Computed values

- SrAu2InSn in Imm2: HSE06 lowest optical phonon frequency at Γ (imaginary shown as negative) 21.53 cm⁻¹